{"formula": "amorphous oxide with a metal composition of In:Ga:Zn = 3:1:2", "case": "In atom (with a share of the trapped electrons; neighbours O at 2.00, 2.25 and 2.39 Å; nearest metal In at 2.85 Å; 1.54 Å from the defect) at an O vacancy (charge 0; the missing O was bonded to 2 In, 1 Ga and 1 Zn; nearest metals In at 1.5 Å, In at 1.7 Å, Ga at 2.3 Å, Zn at 2.9 Å and Ga at 3.4 Å)", "xc": "HSE06 ΔSCF on r²SCAN geometries", "remark": "not checked against measurements; a learned potential made the glass; includes a lasting rearrangement of the glass", "In 3d BE shift vs. mean In BE of the defect-free film [eV]": -0.24}
{"formula": "low-density a-InGaZnO4 (ρ = 4.75 g/cm³)", "case": "In atom (neighbours O at 2.05, 2.06, 2.10 and 2.11 Å; nearest metal Zn at 3.07 Å; 2.53 Å from the defect) at an O vacancy (charge +2; the missing O was bonded to 1 In, 1 Ga and 1 Zn; nearest metals Ga at 2.1 Å, In at 2.5 Å, Zn at 2.5 Å, In at 3.3 Å and Ga at 3.4 Å)", "xc": "LAK ΔSCF on r²SCAN geometries", "remark": "not checked against measurements; a learned potential made the glass; without the cell's charged background, about 0.2 eV higher per unit of positive charge", "In 3d BE shift vs. mean In BE of the defect-free film [eV]": 0.78}
{"formula": "amorphous In-Ga-Zn oxide (In:Ga:Zn = 4:2:3)", "case": "In atom (with a share of the trapped electrons; neighbours O at 2.10, 2.16, 2.20 and 2.56 Å; nearest metal In at 2.83 Å; 5.02 Å from the defect) at interstitial H (charge -1; as a hydroxyl; nearest metals Ga at 2.4 Å, Zn at 2.6 Å, Zn at 2.8 Å, In at 2.9 Å and Ga at 3.0 Å)", "xc": "LAK ΔSCF on r²SCAN geometries", "remark": "not checked against measurements; a learned potential made the glass; metals trap two of the electrons, and in HSE06 such forms are almost never as stable as charge +1; without the cell's charged background, about 0.2 eV higher per unit of positive charge", "In 3d BE shift vs. mean In BE of the defect-free film [eV]": -0.26}
{"formula": "amorphous indium zinc oxide with an atomic In:Zn ratio of 2:1", "case": "In atom (with a share of the trapped electrons; neighbours O at 2.14, 2.26, 2.27 and 2.40 Å; nearest metal In at 2.94 Å; 3.17 Å from the defect) at interstitial H (charge -1; as a hydroxyl; nearest metals In at 2.6 Å, Zn at 2.7 Å, In at 2.7 Å, In at 2.7 Å and Zn at 2.8 Å)", "xc": "LAK ΔSCF on r²SCAN geometries", "remark": "not checked against measurements; a learned potential made the glass; it may ionize in a larger cell; metals trap two of the electrons, and in HSE06 such forms are almost never as stable as charge +1; without the cell's charged background, about 0.2 eV higher per unit of positive charge", "In 3d BE shift vs. mean In BE of the defect-free film [eV]": -0.54}
{"formula": "amorphous oxide with a metal composition of In:Ga:Zn = 10:1:1", "case": "random atom, no defects", "xc": "r²SCAN ΔSCF", "remark": "not checked against measurements; a learned potential made the glass", "site-averaged In 3d CLS (8 sites, site BE minus mean In BE in the defect-free film) [eV]": 0.05, "lowest In 3d core-level shift among 8 sites, relative to the mean In 3d binding energy of the defect-free film [eV]": -0.15, "highest of 8 site-resolved indium 3d binding-energy shifts, with the indium mean in the defect-free film taken as zero [eV]": 0.32, "1σ spread of the In 3d core-level binding-energy shift over 8 sites [eV]": 0.18, "average In 3d binding energy shift of the 4 In atoms coordinated by 5 O, with respect to the In average in the defect-free film [eV]": 0.13, "average In 3d binding energy shift of the 4 In atoms coordinated by 6 O, with respect to the In average in the defect-free film [eV]": -0.02}
{"formula": "amorphous In-Zn oxide (In:Zn = 1:1)", "case": "In atom (neighbours O at 2.16, 2.20, 2.22, 2.23 and 2.23 Å; H at 1.90 Å; nearest metal In at 3.19 Å; 1.9 Å from the defect) at an O vacancy holding two H (charge 0; as two H on metals; the missing O was bonded to 4 In; nearest metals In at 2.1 Å, In at 2.1 Å, In at 2.3 Å, In at 2.5 Å and In at 3.5 Å)", "xc": "r²SCAN ΔSCF", "remark": "not checked against measurements; a learned potential made the glass; includes a lasting rearrangement of the glass", "In 3d BE shift vs. mean In BE of the defect-free film [eV]": 0.13}
{"formula": "amorphous oxide with a metal composition of In:Ga:Zn = 2:1:1", "case": "In atom (neighbours O at 2.10, 2.11, 2.16, 2.24, 2.24 and 2.42 Å; nearest metal Zn at 3.26 Å), quenched, defect-free, sample ID 6", "xc": "HSE06 ΔSCF on r²SCAN geometries", "remark": "not checked against measurements; a learned potential made the glass", "In 3d BE shift vs. mean In BE of the defect-free film [eV]": -0.38}
{"formula": "amorphous oxide with a metal composition of In:Ga:Zn = 3:2:1", "case": "In atom (with a share of the trapped electrons; neighbours O at 2.05, 2.10 and 2.24 Å; nearest metal Ga at 2.62 Å; 2.09 Å from the defect) at an O vacancy holding one H (charge -1; as H on metal; the missing O was bonded to 2 In, 1 Ga and 1 Zn; nearest metals Ga at 2.1 Å, In at 2.1 Å, Zn at 2.4 Å, In at 2.5 Å and In at 3.6 Å)", "xc": "HSE06 ΔSCF on r²SCAN geometries", "remark": "not checked against measurements; a learned potential made the glass; metals trap two of the electrons, and in HSE06 such forms are almost never as stable as charge +1; includes a lasting rearrangement of the glass; without the cell's charged background, about 0.2 eV higher per unit of positive charge", "In 3d BE shift vs. mean In BE of the defect-free film [eV]": -0.11}
{"formula": "amorphous indium zinc oxide with an atomic In:Zn ratio of 1:5", "case": "In atom (with a share of the trapped electrons; neighbours O at 2.10, 2.21 and 2.23 Å; nearest metal Zn at 2.60 Å; 4.26 Å from the defect) at interstitial H (charge -1; as a hydroxyl; nearest metals Zn at 2.3 Å, Zn at 2.3 Å, Zn at 2.6 Å, Zn at 2.7 Å and Zn at 2.9 Å)", "xc": "HSE06 ΔSCF on r²SCAN geometries", "remark": "not checked against measurements; a learned potential made the glass; it may ionize in a larger cell; metals trap two of the electrons, and in HSE06 such forms are almost never as stable as charge +1; without the cell's charged background, about 0.2 eV higher per unit of positive charge", "In 3d BE shift vs. mean In BE of the defect-free film [eV]": -0.87}
{"formula": "amorphous oxide with a metal composition of In:Ga:Zn = 5:1:6", "case": "In atom (with a share of the trapped electrons; neighbours O at 2.18, 2.19 and 2.21 Å; nearest metal Zn at 2.62 Å; 5.62 Å from the defect) at interstitial H (charge -1; as a hydroxyl; nearest metals Zn at 2.3 Å, Zn at 2.3 Å, Zn at 2.5 Å, In at 2.6 Å and Ga at 2.7 Å)", "xc": "LAK ΔSCF on r²SCAN geometries", "remark": "not checked against measurements; a learned potential made the glass; it may ionize in a larger cell; metals trap two of the electrons, and in HSE06 such forms are almost never as stable as charge +1; includes a lasting rearrangement of the glass; without the cell's charged background, about 0.2 eV higher per unit of positive charge", "In 3d BE shift vs. mean In BE of the defect-free film [eV]": -0.59}
{"formula": "amorphous In-Ga-Zn oxide (In:Ga:Zn = 2:2:1)", "case": "In atom (neighbours O at 2.01, 2.07, 2.12, 2.19 and 2.32 Å; nearest metal In at 3.19 Å), defect-free, quenched sample 7", "xc": "LAK ΔSCF on r²SCAN geometries", "remark": "not checked against measurements; a learned potential made the glass", "In 3d BE shift vs. mean In BE of the defect-free film [eV]": 0.18}
{"formula": "amorphous oxide with a metal composition of In:Ga:Zn = 2:1:2", "case": "In atom (with a share of the trapped electrons; neighbours O at 2.02, 2.08, 2.13 and 2.44 Å; nearest metal Zn at 2.72 Å; 2.02 Å from the defect) at an O vacancy (charge 0; the missing O was bonded to 1 In and 3 Zn; nearest metals Zn at 1.5 Å, Zn at 1.6 Å, In at 2.0 Å, Zn at 3.1 Å and Ga at 3.6 Å)", "xc": "LAK ΔSCF on r²SCAN geometries", "remark": "not checked against measurements; a learned potential made the glass", "In 3d BE shift vs. mean In BE of the defect-free film [eV]": -0.21}
{"formula": "amorphous oxide with a metal composition of In:Ga:Zn = 1:1:2", "case": "In atom (neighbours O at 2.14, 2.22, 2.27, 2.37 and 2.45 Å; H at 1.81 Å; nearest metal Zn at 3.09 Å; 1.81 Å from the defect) at an O vacancy holding one H (charge -1; as H on metal; the missing O was bonded to 2 In and 2 Zn; nearest metals Zn at 1.6 Å, In at 1.9 Å, Zn at 2.3 Å, In at 2.8 Å and Zn at 3.5 Å)", "xc": "HSE06 ΔSCF on r²SCAN geometries", "remark": "not checked against measurements; a learned potential made the glass; metals trap two of the electrons, and in HSE06 such forms are almost never as stable as charge +1; without the cell's charged background, about 0.2 eV higher per unit of positive charge", "In 3d BE shift vs. mean In BE of the defect-free film [eV]": 0.19}
{"formula": "cubic indium sesquioxide", "case": "point defect As_In, charge +2, on the In site with 6 O at 2.18 Å, atom: In with 6 O at 2.10 to 2.35 Å, 3.3 Å from the defect", "xc": "PBEsol ΔSCF on r²SCAN geometries", "remark": "such values missed their lab check, which had only other elements", "ΔE_B(In 3d) relative to the same site in the perfect lattice [eV]": 0.81, "In 3d binding energy minus its site-averaged value in the defect-free lattice [eV]": 0.82}
{"formula": "amorphous indium gallium oxide with an atomic In:Ga ratio of 2:1", "case": "nearest metal to an H on metal at interstitial H (charge -1)", "xc": "LAK ΔSCF on r²SCAN geometries", "remark": "not checked against measurements; a learned potential made the glass; without the cell's charged background, about 0.2 eV higher per unit of positive charge; some sites include a lasting rearrangement of the glass; most sites probably have a lower form", "mean In 3d core-level binding-energy shift over 6 In sites (relative to the In mean in the defect-free film) [eV]": -0.12, "lowest In 3d binding energy shift among 6 In sites with respect to the In average in the defect-free film [eV]": -0.70, "highest In 3d core-level shift among 6 In sites, relative to the mean In 3d binding energy of the defect-free film [eV]": 0.43}
{"formula": "amorphous Al2O3 film on amorphous InGaZn4O7", "case": "In atom (bonded to 6 O at 2.11 to 2.28 Å; 3.4 Å into the amorphous InGaZn4O7 from the interface) in a stack", "xc": "HSE06 ΔSCF", "remark": "atoms' shifts narrowly missed their lab check; one small model of the interface", "E_B − ⟨E_B⟩ for In 3d (average taken inside the amorphous InGaZn4O7) [eV]": -0.74}
{"formula": "amorphous oxide with a metal composition of In:Ga:Zn = 4:1:1", "case": "In atom (with a share of the trapped electrons; neighbours O at 2.14, 2.15, 2.20 and 2.22 Å; nearest metal In at 3.02 Å; 1.61 Å from the defect) at an O vacancy (charge 0; the missing O was bonded to 4 In; nearest metals In at 1.6 Å, In at 2.0 Å, In at 2.2 Å, In at 2.6 Å and Ga at 3.7 Å)", "xc": "r²SCAN ΔSCF", "remark": "not checked against measurements; a learned potential made the glass; it may ionize in a larger cell", "In 3d BE shift vs. mean In BE of the defect-free film [eV]": -0.46}
{"formula": "amorphous oxide with a metal composition of In:Ga:Zn = 5:1:3", "case": "In atom (neighbours O at 2.15, 2.25, 2.31, 2.38 and 2.43 Å; H at 1.85 Å; nearest metal Zn at 2.90 Å; 1.74 Å from the defect) at an O vacancy holding one H (charge -1; as H on metal; the missing O was bonded to 3 In and 1 Zn; nearest metals In at 1.7 Å, Zn at 2.1 Å, In at 2.5 Å, In at 2.6 Å and In at 3.4 Å)", "xc": "LAK ΔSCF on r²SCAN geometries", "remark": "not checked against measurements; a learned potential made the glass; it may ionize in a larger cell; metals trap two of the electrons, and in HSE06 such forms are almost never as stable as charge +1; without the cell's charged background, about 0.2 eV higher per unit of positive charge", "In 3d BE shift vs. mean In BE of the defect-free film [eV]": 0.10}
{"formula": "amorphous oxide with a metal composition of In:Ga:Zn = 1:3:2", "case": "In atom (neighbours O at 2.05, 2.09, 2.10 and 2.16 Å; nearest metal Ga at 3.17 Å; 2.1 Å from the defect) at an O vacancy (charge +2; the missing O was bonded to 2 In, 1 Ga and 1 Zn; nearest metals In at 2.1 Å, Ga at 2.2 Å, Zn at 2.5 Å, Zn at 3.6 Å and In at 3.6 Å)", "xc": "r²SCAN ΔSCF", "remark": "not checked against measurements; a learned potential made the glass; without the cell's charged background, about 0.2 eV higher per unit of positive charge", "In 3d BE shift vs. mean In BE of the defect-free film [eV]": 0.31}
{"formula": "amorphous oxide with a metal composition of In:Ga:Zn = 2:3:1", "case": "In atom (with a share of the trapped electrons; neighbours O at 2.16, 2.17, 2.23 and 2.27 Å; nearest metal Ga at 2.75 Å; 1.75 Å from the defect) at an O vacancy (charge 0; the missing O was bonded to 2 In, 1 Ga and 1 Zn; nearest metals Ga at 1.6 Å, In at 1.7 Å, Zn at 2.1 Å, In at 2.5 Å and In at 3.5 Å)", "xc": "LAK ΔSCF on r²SCAN geometries", "remark": "not checked against measurements; a learned potential made the glass", "In 3d BE shift vs. mean In BE of the defect-free film [eV]": -0.14}
{"formula": "amorphous In-Ga oxide (In:Ga = 1:2)", "case": "random atom, defect-free", "xc": "r²SCAN ΔSCF", "remark": "not checked against measurements; a learned potential made the glass", "highest of 4 site-resolved indium 3d binding-energy shifts, with the indium mean in the defect-free film taken as zero [eV]": 0.36, "1σ spread of the In 3d core-level binding-energy shift over 4 sites [eV]": 0.21, "site-averaged O 1s CLS (16 sites, site BE minus mean O BE in the defect-free film) [eV]": -0.03, "lowest O 1s core-level shift among 16 sites, relative to the mean O 1s binding energy of the defect-free film [eV]": -0.64, "highest of 16 site-resolved oxygen 1s binding-energy shifts, with the oxygen mean in the defect-free film taken as zero [eV]": 0.47, "1σ spread of the O 1s core-level binding-energy shift over 16 sites [eV]": 0.35}
{"formula": "amorphous indium zinc oxide with an atomic In:Zn ratio of 5:1", "case": "In atom (neighbours O at 2.12, 2.15, 2.20, 2.21 and 2.30 Å; nearest metal In at 3.16 Å; 3.34 Å from the defect) at an O vacancy (charge +2; the missing O was bonded to 3 In; nearest metals In at 2.0 Å, In at 2.3 Å, In at 2.7 Å, In at 3.2 Å and In at 3.3 Å)", "xc": "HSE06 ΔSCF on r²SCAN geometries", "remark": "not checked against measurements; a learned potential made the glass; without the cell's charged background, about 0.2 eV higher per unit of positive charge", "In 3d BE shift vs. mean In BE of the defect-free film [eV]": 0.55}
{"formula": "amorphous oxide with a metal composition of In:Ga:Zn = 3:1:1", "case": "In atom (neighbours O at 2.07, 2.08, 2.12, 2.13 and 2.27 Å; nearest metal In at 3.21 Å), quenched, defect-free, sample ID 2", "xc": "r²SCAN ΔSCF", "remark": "not checked against measurements; a learned potential made the glass", "In 3d BE shift vs. mean In BE of the defect-free film [eV]": -0.15}
{"formula": "amorphous indium gallium oxide with an atomic In:Ga ratio of 1:1", "case": "In atom (with a share of the trapped electrons; neighbours O at 2.14, 2.16 and 2.17 Å; nearest metal Ga at 2.67 Å; 3.5 Å from the defect) at interstitial H (charge -1; as a hydroxyl; nearest metals Ga at 2.4 Å, Ga at 2.5 Å, In at 2.7 Å, In at 2.7 Å and Ga at 2.7 Å)", "xc": "r²SCAN ΔSCF", "remark": "not checked against measurements; a learned potential made the glass; metals trap two of the electrons, and in HSE06 such forms are almost never as stable as charge +1; includes a lasting rearrangement of the glass; without the cell's charged background, about 0.2 eV higher per unit of positive charge", "In 3d BE shift vs. mean In BE of the defect-free film [eV]": -0.50}